Simulation summary

gas-phase dissociative electron attachment e⁻ + AlH2(OEt) → AlH(OEt)⁻ + H; r2SCAN-D4//ωB97X-D3(BJ) (remark: not checked against measurements); thermochemical threshold energy at 0 K: 2.40 eV
gas-phase dissociative electron attachment e⁻ + SnCl3(OtBu) → SnCl3⁻ + OtBu; ωB97M-V//ωB97X-D3(BJ) (remark: not checked against measurements); thermochemical threshold energy at 0 K: -0.90 eV
dissociative electron capture by gaseous AsF4 to give AsF3⁻ and atomic fluorine; r2SCAN-D4//ωB97X-D3(BJ) (remark: not checked against measurements); thermochemical threshold energy at 0 K: 1.00 eV
gas-phase ion-pair formation e⁻ + Ir(hfac)(C2H4)2 → Ir(C2H4)2⁺ + hfac⁻ + e⁻, hfac: hexafluoroacetylacetonato; B2GP-PLYP-D3(BJ)//ωB97X-D3(BJ) (remark: not checked against measurements; a ground state's spin is unsure); thermochemical threshold energy at 0 K: 7.65 eV
electron-impact cracking of NbO(OH)3 gas to Nb(OH)3⁺ + O + 2e⁻; CCSD(T)//ωB97X-D3(BJ) (remark: not checked against measurements); thermochemical threshold energy at 0 K: 14.27 eV
the gas-phase dissociative electron attachment e⁻ + SnF3I → SnF3⁻ + I; ωB97M-V//ωB97X-D3(BJ) (remark: not checked against measurements); thermochemical threshold energy at 0 K: -1.75 eV
dissociative electron attachment to gas-phase ScCl yielding Cl⁻ and Sc; PBE0-D3(BJ)//ωB97X-D3(BJ) (remark: not checked against measurements; a ground state's spin is unsure); thermochemical threshold energy at 0 K: 1.12 eV
the gas-phase dissociative ionization e⁻ + InCl2(OH2) → InCl2⁺ + H2O + 2 e⁻; CCSD(T)//ωB97X-D3(BJ) (remark: not checked against measurements); thermochemical threshold energy at 0 K: 8.73 eV
the gas-phase dissociative electron attachment e⁻ + HfEt(NMe2)2 → Hf(NMe2)2 + C2H5⁻; B2GP-PLYP-D3(BJ)//ωB97X-D3(BJ) (remark: not checked against measurements); thermochemical threshold energy at 0 K: 3.02 eV
the gas-phase dissociative electron attachment e⁻ + WO2(OH)(OtBu) → WO2(OtBu)⁻ + OH; r2SCAN-D4//ωB97X-D3(BJ) (remark: not checked against measurements); thermochemical threshold energy at 0 K: 3.30 eV
gas-phase dissociative ionization e⁻ + Hf(SiMe3)(OMe)3 → Hf(OMe)3 + SiMe3⁺ + 2 e⁻; PBE0-D3(BJ)//ωB97X-D3(BJ) (remark: not checked against measurements); thermochemical threshold energy at 0 K: 8.95 eV
process WHCl(g) + e⁻ → WH(g) + Cl⁺(g) + 2e⁻; r2SCAN-D4//ωB97X-D3(BJ) (remark: not checked against measurements); thermochemical threshold energy at 0 K: 17.43 eV
the gas-phase dissociative electron attachment e⁻ + HfHCl → HfH⁻ + Cl; ωB97M-V//ωB97X-D3(BJ) (remark: not checked against measurements; spin-contaminated); thermochemical threshold energy at 0 K: 4.98 eV
the gas-phase ion-pair formation e⁻ + SiH2(OSiH3) → SiH2⁻ + SiH3O⁺ (rearranged) + e⁻; CCSD(T)//ωB97X-D3(BJ) (remark: not checked against measurements); thermochemical threshold energy at 0 K: 9.58 eV
process TaH2F(g) + e⁻ → TaH2(g) + F⁺(g) + 2e⁻; CCSD(T)//ωB97X-D3(BJ) (remark: not checked against measurements; a ground state's spin is unsure); thermochemical threshold energy at 0 K: 24.23 eV
gas-phase ion-pair formation e⁻ + SiCl2(NHMe2) → SiCl2⁻ + HNMe2⁺ + e⁻; ωB97M-V//ωB97X-D3(BJ) (remark: not checked against measurements); thermochemical threshold energy at 0 K: 8.29 eV
ionizing collision of an electron with a free SeO molecule yielding Se + O⁺ + 2e; PBE0-D3(BJ)//ωB97X-D3(BJ) (remark: not checked against measurements); thermochemical threshold energy at 0 K: 18.21 eV
gas-phase DEA channel TaF3(NH2) + e⁻ → TaF3⁻ + NH2; ωB97M-V//ωB97X-D3(BJ) (remark: not checked against measurements); thermochemical threshold energy at 0 K: 2.97 eV
gas-phase ion-pair formation e⁻ + In(CH2Ph)Cl2 → In(CH2Ph)Cl⁺ + Cl⁻ + e⁻; B2GP-PLYP-D3(BJ)//ωB97X-D3(BJ) (remark: not checked against measurements); thermochemical threshold energy at 0 K: 6.98 eV
electron-impact cracking of HCHO gas to HCO⁺ + H + 2e⁻; r2SCAN-D4//ωB97X-D3(BJ) (remark: not checked against measurements); thermochemical threshold energy at 0 K: 12.01 eV
gas-phase dissociative ionization e⁻ + Cr(acac)3 → Cr(acac)2⁺ + acac + 2 e⁻, acac: acetylacetonato; ωB97M-V//ωB97X-D3(BJ) (remark: not checked against measurements); thermochemical threshold energy at 0 K: 9.84 eV
reaction SbCl2(SH)(g) + e⁻ → SbCl2⁺(g) + SH(g) + 2e⁻; CCSD(T)//ωB97X-D3(BJ) (remark: not checked against measurements); thermochemical threshold energy at 0 K: 10.85 eV
the gas-phase dissociative ionization e⁻ + IrCp(C2H4)2 → Ir(C2H4)2⁺ + Cp + 2 e⁻; B2GP-PLYP-D3(BJ)//ωB97X-D3(BJ) (remark: not checked against measurements; a ground state's spin is unsure); thermochemical threshold energy at 0 K: 11.45 eV
ionizing collision of an electron with a free TaO molecule yielding Ta + O⁺ + 2e; ωB97M-V//ωB97X-D3(BJ) (remark: not checked against measurements; includes a large, rough spin-orbit shift; an atom's spin-orbit lowering may be too small); thermochemical threshold energy at 0 K: 21.47 eV
gas-phase dissociative electron attachment e⁻ + AlH2(SiMe3) → AlH(SiMe3)⁻ + H; CCSD(T)//ωB97X-D3(BJ) (remark: not checked against measurements); thermochemical threshold energy at 0 K: 2.18 eV
gas-phase dissociative electron attachment e⁻ + Ge(O)Me → GeO + CH3⁻; B2GP-PLYP-D3(BJ)//ωB97X-D3(BJ) (remark: not checked against measurements); thermochemical threshold energy at 0 K: 0.45 eV
electron-impact fragmentation of Ir(PF3)4 gas into the positive ion Ir(PF3)3⁺ and the negative ion PF3⁻; r2SCAN-D4//ωB97X-D3(BJ) (remark: not checked against measurements); thermochemical threshold energy at 0 K: 9.57 eV
gas-phase dissociative ionization e⁻ + Sn(NEtMe)3 → Sn(NEtMe)2⁺ + NEtMe + 2 e⁻; PBE0-D3(BJ)//ωB97X-D3(BJ) (remark: not checked against measurements); thermochemical threshold energy at 0 K: 7.61 eV
the gas-phase dissociative ionization e⁻ + Sn(OMe)2 → Sn(OMe)⁺ + OCH3 + 2 e⁻; PBE0-D3(BJ)//ωB97X-D3(BJ) (remark: not checked against measurements); thermochemical threshold energy at 0 K: 9.79 eV
gas-phase dissociative electron attachment e⁻ + GeCl3(acac) → GeCl2(acac) + Cl⁻, acac: acetylacetonato; B2GP-PLYP-D3(BJ)//ωB97X-D3(BJ) (remark: not checked against measurements); thermochemical threshold energy at 0 K: -0.07 eV
gas-phase dissociative electron attachment e⁻ + W(tBu)F5 → W(tBu)F4⁻ + F; PBE0-D3(BJ)//ωB97X-D3(BJ) (remark: not checked against measurements); thermochemical threshold energy at 0 K: 2.33 eV
process GeHBr2(g) + e⁻ → GeBr2(g) + H⁺(g) + 2e⁻; PBE0-D3(BJ)//ωB97X-D3(BJ) (remark: not checked against measurements); thermochemical threshold energy at 0 K: 14.99 eV